Calculated properties

compound & system & functional & remark & result \\
\hline
reaction Mo((CH3)3CN)2(N(CH3)2)2* → Mo((CH3)3CN)2(N(CH3)2)* + N(CH3)2* on Si-terminated hexagonal MoSi2(10-11) & - & harmonic transition-state theory on rev-vdW-DF2 & this method missed its lab check on barriers & log10 k$_{fwd}$ (s⁻¹) at 200 °C 12.2; log10 k$_{fwd}$ (s⁻¹) at 300 °C 12.4; log10 k$_{fwd}$ (s⁻¹) at 400 °C 12.5; log10 of the backward rate constant in site⁻¹ s⁻¹ at 300 °C and unit coverages -3.5; reactive sticking coefficient at 300 °C (log10) 0.0 \\
the reaction CHCHCHCH(CH)O* → CHCHCHCH(C)O* + H* on Mo(111) & - & harmonic transition-state theory on optB88-vdW//rev-vdW-DF2 & the same calculation in rev-vdW-DF2 missed its lab check on barriers & log10 k$_{fwd}$ (s⁻¹) at 200 °C 11.2; log10 k$_{fwd}$ (s⁻¹) at 300 °C 11.5; log10 k$_{fwd}$ (s⁻¹) at 400 °C 11.8; log10 of the backward rate constant in site⁻¹ s⁻¹ at 300 °C and unit coverages 4.8 \\
bond cleavage in N$_2$H$_4$* to yield NH$_2$NH* and H* on Ru(0001) with an acetylacetonate adlayer of 1.9 ligands nm⁻² & 1.59 nm² cell, acac: acetylacetonate & harmonic transition-state theory on RPBE//rev-vdW-DF2 & the barrier may be far too high, as the path may not begin at the reactant's lowest pose & log10 k$_{fwd}$ (s⁻¹) at 200 °C -1.5; log10 k$_{fwd}$ (s⁻¹) at 300 °C 1.2; log10 k$_{fwd}$ (s⁻¹) at 400 °C 3.2; log10 of the backward rate constant in site⁻¹ s⁻¹ at 300 °C and unit coverages 2.6 \\
elementary step OBO* + * → BO* + O* on Rh(111) & - & harmonic transition-state theory on RPBE//rev-vdW-DF2 & - & log10 k$_{fwd}$ (s⁻¹) at 200 °C -3.0; log10 k$_{fwd}$ (s⁻¹) at 300 °C -0.3; log10 k$_{fwd}$ (s⁻¹) at 400 °C 1.6; log10 of the backward rate constant in site⁻¹ s⁻¹ at 300 °C and unit coverages 3.3 \\
the reaction Ir(MeCp)* + O* → Ir* + cyclo[C(CH3)(O)CHCHCHCH]* on Ir(211) & - & harmonic transition-state theory on rev-vdW-DF2 & this method missed its lab check on barriers; the saddle is only one stage's, and another may be higher; the barrier may be too low, as DFT didn't follow the whole path; DFT didn't follow the whole path & log10 of the forward rate coefficient in s⁻¹ per surface site at 200 °C, for unit coverages of the reactants -22.6; log10 of the forward rate coefficient in s⁻¹ per surface site at 300 °C, for unit coverages of the reactants -16.6; log10 of the forward rate coefficient in s⁻¹ per surface site at 400 °C, for unit coverages of the reactants -12.3; log10 of the backward rate constant in site⁻¹ s⁻¹ at 300 °C and unit coverages -7.3 \\
iodine loss from adsorbed SiFI (SiFI* → SiF* + I*) on the Si/Ti-terminated C54-TiSi$_2$(131) slab with bulk axes a < b < c & - & harmonic transition-state theory on rev-vdW-DF2 & this method missed its lab check on barriers; no saddle was found on the path & log10 k$_{fwd}$ (s⁻¹) at 200 °C 12.3; log10 k$_{fwd}$ (s⁻¹) at 300 °C 12.5; log10 k$_{fwd}$ (s⁻¹) at 400 °C 12.7; log10 of the backward rate constant in site⁻¹ s⁻¹ at 300 °C and unit coverages 10.0 \\